Within transition-state theory on r2SCAN+rVV10, the reaction HfCp(NMe2)3 → Hf(C5H5)(NMe2)2* + NMe2* (HfCp(NMe2)3 = (cyclopentadienyl)tris(dimethylamido)hafnium) at a full inhibitor layer of butanal (bound by butanal → C4H7O* + ½ H2; 3.8 per nm²) on Ru (0001), bare (1.57 nm² cell, gas at 10 Pa) (remark: not checked against measurements; an unconfirmed saddle; with estimated vibrations) is found to have a log10(A / s⁻¹) for the reaction from the adsorbed state at 250 °C of 8.4 and a log10(k/s⁻¹) from the adsorbed state at 250 °C of -13.0.

The reaction Ru(dmbd)(CO)3 → Ru(dmbd)(CO)2* + CO (Ru(dmbd)(CO)3 = tricarbonyl(2,3-dimethylbutadiene)ruthenium) at a full inhibitor layer of acetylacetone (enol) (bound by Hacac + NH2* → C5H7O2* + NH3; 3.4 per nm²) on non-crystalline Si3N4 with 4.3 surface NH2 and 4.3 surface NH per square nanometer (1.16 nm² cell, gas at 10 Pa) was studied in transition-state theory on r2SCAN+rVV10 (remark: not checked against measurements; a structure isn't fully relaxed; from a constrained structure, not a true saddle; its edge-sharing tetrahedra may be unusually reactive; one patch of a glass that a learned potential made; the slab has a lower form; with estimated vibrations), where its log10(A / s⁻¹) for the reaction from the adsorbed state at 250 °C equals 14.2 and its log10(k/s⁻¹) from the adsorbed state at 250 °C equals -59.7.

The reaction Ru(tmm)(CO)3 → Ru(tmm)(CO)2* + CO (Ru(tmm)(CO)3 = tricarbonyl(trimethylenemethane)ruthenium) at a full inhibitor layer of benzotriazole (bound by benzotriazole + OH* → C6H4N3* + H2O; 2.1 per nm²), less one molecule per cell, on amorphous SiO2 surface bearing 4.1 OH groups per nm² (1.45 nm² cell, gas at 10 Pa) was studied in transition-state theory on r2SCAN+rVV10 (remark: not checked against measurements; a lower path may exist; from a constrained structure, not a true saddle; one patch of a glass that a learned potential made; the reference layer relaxed to a lower form; the slab has a lower form; with estimated vibrations), where its log10(A / s⁻¹) for the reaction from the adsorbed state at 250 °C equals 11.9 and its log10(k/s⁻¹) from the adsorbed state at 250 °C equals -8.6.

The reaction O-[C4H12NSi]* + HfCl4 → O-HfCl3* + [C4H12NSi]Cl* at a full inhibitor layer of (dimethylamino)trimethylsilane (bound by SiMe3(NMe2) → SiC4H12N* + CH3*; 0.9 per nm²) on bare amorphous Al2O3 (1.11 nm² cell, gas at 10 Pa) was studied in transition-state theory on r2SCAN+rVV10 (remark: not checked against measurements; from a constrained structure, not a true saddle; one patch of a glass that a learned potential made; with estimated vibrations), where its log10(A / s⁻¹) for the reaction from the adsorbed state at 250 °C equals 13.1 and its log10(k/s⁻¹) from the adsorbed state at 250 °C equals -10.7.

The reaction Si(OH)(OtBu)3 → Si(OtBu)3* + OH* (Si(OH)(OtBu)3 = tris(tert-butoxy)(hydroxy)silane) on Mo (110), bare (1.12 nm² cell, gas at 10 Pa) was studied in transition-state theory on r2SCAN+rVV10 (remark: this method missed its lab check on sticking probabilities; crowded by its periodic images; the adsorbed molecule has a nearly broken bond), where its log10(A / s⁻¹) for the reaction from the adsorbed state at 250 °C equals 13.0 and its log10(k/s⁻¹) from the adsorbed state at 250 °C equals 12.6.

Within transition-state theory on r2SCAN+rVV10, the reaction [C5H4N]* + Hf(NMe2)4 → NMe2* + [C5H4N]Hf(NMe2)3* (Hf(NMe2)4 = tetrakis(dimethylamido)hafnium) at a full inhibitor layer of pyridine (bound by pyridine → C5H4N* + ½ H2; 4.5 per nm²), less one molecule per cell, on clean TiN(100) (1.78 nm² cell, gas at 10 Pa) (remark: not checked against measurements; from a constrained structure, not a true saddle; its electronic state is in doubt; with estimated vibrations) is found to have a log10(A / s⁻¹) for the reaction from the adsorbed state at 250 °C of 7.8 and a log10(k/s⁻¹) from the adsorbed state at 250 °C of -22.2.

Within transition-state theory on r2SCAN+rVV10, the reaction [C4H9O3P]H* + MoCl5 → [C4H9O3P]MoCl4* + HCl at a full inhibitor layer of butylphosphonic acid (bound by BuPO3H2 + OH* → PC4H10O3* + H2O; 3.3 per nm²), less one molecule per cell, on amorphous HfO2 surface bearing 6.7 OH groups per nm² (1.19 nm² cell, gas at 10 Pa) (remark: not checked against measurements; from a constrained structure, not a true saddle; one patch of a glass that a learned potential made; the true top may be higher; with estimated vibrations) is found to have a log10(A / s⁻¹) for the reaction from the adsorbed state at 400 °C of 13.2 and a log10(k/s⁻¹) from the adsorbed state at 400 °C of -0.4.

The reaction [C8H17S]* + HfCp(NMe2)3 → NMe2* + [C8H17S]Hf(C5H5)(NMe2)2 (HfCp(NMe2)3 = (cyclopentadienyl)tris(dimethylamido)hafnium) at a full inhibitor layer of 1-octanethiol (bound by OctSH → C8H17S* + ½ H2; 6.1 per nm²), less one molecule per cell, on Cu (111), bare (1.48 nm² cell, gas at 10 Pa) was studied in transition-state theory on r2SCAN+rVV10 (remark: not checked against measurements; a lower path may exist; from a constrained structure, not a true saddle; with estimated vibrations), where its log10(A / s⁻¹) for the reaction from the adsorbed state at 250 °C equals 12.7 and its log10(k/s⁻¹) from the adsorbed state at 250 °C equals -47.4.

Within transition-state theory on r2SCAN+rVV10, the reaction Hf(NEtMe)4 → Hf(NEtMe)3* + NEtMe* (Hf(NEtMe)4 = tetrakis(ethylmethylamido)hafnium) at a full inhibitor layer of acetylacetone (enol) (bound by Hacac → C5H7O2* + ½ H2; 2.7 per nm²) on W (110), bare (1.48 nm² cell, gas at 10 Pa) (remark: not checked against measurements; from a constrained structure, not a true saddle; with estimated vibrations) is found to have a log10(A / s⁻¹) for the reaction from the adsorbed state at 250 °C of 9.6 and a log10(k/s⁻¹) from the adsorbed state at 250 °C of -51.9.

The reaction MoO2Cl* + H2 → (MoO2Cl·H2)* (with its H-H bond parted) on amorphous WO3 with 4.1 OH per nm² (a model of tungsten's native oxide), carrying the product of O-H* + MoO2Cl2 → O-MoO2Cl* + HCl (1.46 nm² cell, gas at 10 Pa) was studied in transition-state theory on r2SCAN+rVV10 (remark: not checked against measurements; a spin crossing wasn't calculated; one patch of a glass that a learned potential made; the path was followed in a higher electronic state; the precursor's own reaction is doubtful; with estimated vibrations), where its log10(A / s⁻¹) for the reaction from the adsorbed state at 250 °C equals 9.4 and its log10(k/s⁻¹) from the adsorbed state at 250 °C equals -6.8.

The reaction O-[C3H9Si]* + Hf(NMe2)4 → O-Hf(NMe2)3* + [C3H9Si]NMe2 (Hf(NMe2)4 = tetrakis(dimethylamido)hafnium) at a full inhibitor layer of (dimethylamino)trimethylsilane (bound by SiMe3(NMe2) + H* → SiC3H9* + C2H7N; 3.4 per nm²), less one molecule per cell, on amorphous InGaZnO4 surface bearing 6.9 OH groups per nm² (1.16 nm² cell, gas at 10 Pa) was studied in transition-state theory on r2SCAN+rVV10 (remark: not checked against measurements; one patch of a glass that a learned potential made; the slab has a lower form; with estimated vibrations), where its log10(A / s⁻¹) for the reaction from the adsorbed state at 250 °C equals 8.6 and its log10(k/s⁻¹) from the adsorbed state at 250 °C equals -15.0.